Calculated properties

Task: estimate the LDA result for orthorhombic CaCs2TeS (Ima2).
Answer: volume 40.3 Å³/atom